Ni2IrTe6 (P-31m) by r2SCAN+rVV10 → interband ε2 (3 eV) 11, interband ε2 (5 eV) 6.7
ordered Hf0.75Ti0.25Si (Pm) by r2SCAN → interband ε2 (0.5 eV) 67, interband ε2 (0.75 eV) 48, interband ε2 (1 eV) 39, interband ε2 (1.25 eV) 32, interband ε2 (1.5 eV) 26, interband ε2 (2 eV) 18
SrLaZn4 (P6/mmm) by r2SCAN → interband ε2 (0.5 eV) 43, interband ε2 (0.75 eV) 42, interband ε2 (1 eV) 32, interband ε2 (1.25 eV) 21, interband ε2 (1.5 eV) 17, interband ε2 (2 eV) 15
CsCl-type ThSb by r2SCAN+rVV10 → interband ε2 (3 eV) 20, interband ε2 (5 eV) 11
BaPt2Al9 (I41/amd) by r2SCAN → interband ε2 (0.5 eV) 111, interband ε2 (0.75 eV) 59, interband ε2 (1 eV) 48, interband ε2 (1.25 eV) 43, interband ε2 (1.5 eV) 34, interband ε2 (2 eV) 25
PdCu5Au4 (P4/mmm) by r2SCAN → interband ε2 (0.5 eV) 75, interband ε2 (0.75 eV) 26, interband ε2 (1 eV) 16, interband ε2 (1.25 eV) 10, interband ε2 (1.5 eV) 10, interband ε2 (2 eV) 9.6
Zr10Ge7 (P-31m) by r2SCAN → interband ε2 (3 eV) 13, interband ε2 (5 eV) 13
SrCu3S3 (R-3) by r2SCAN → interband ε2 (3 eV) 0.78, interband ε2 (5 eV) 4.6
BaMg3Rh (Pm-3m) by r2SCAN → interband ε2 (3 eV) 10, interband ε2 (5 eV) 3.6
Ca2Pd4InSn3 (P-4m2) by r2SCAN → interband ε2 (0.5 eV) 88, interband ε2 (0.75 eV) 45, interband ε2 (1 eV) 26, interband ε2 (1.25 eV) 20, interband ε2 (1.5 eV) 16, interband ε2 (2 eV) 11
La3Ni2Rh6Pt (R-3m) by r2SCAN → interband ε2 (3 eV) 16, interband ε2 (5 eV) 8.4
Zr4Ta3 (P6/mmm) by r2SCAN → interband ε2 (3 eV) 21, interband ε2 (5 eV) 8.2
CaCuSn (Pnma) by r2SCAN → interband ε2 (3 eV) 10, interband ε2 (5 eV) 6.2
MoZn13 (C2/m) by r2SCAN → interband ε2 (0.5 eV) 65, interband ε2 (0.75 eV) 46, interband ε2 (1 eV) 36, interband ε2 (1.25 eV) 34, interband ε2 (1.5 eV) 34, interband ε2 (2 eV) 30
NiRhPtZn (I-4m2) by r2SCAN → interband ε2 (0.5 eV) 40, interband ε2 (0.75 eV) 37, interband ε2 (1 eV) 42, interband ε2 (1.25 eV) 48, interband ε2 (1.5 eV) 31, interband ε2 (2 eV) 26
Ti6BeSb2 (P-62m) by r2SCAN → interband ε2 (3 eV) 14, interband ε2 (5 eV) 7.9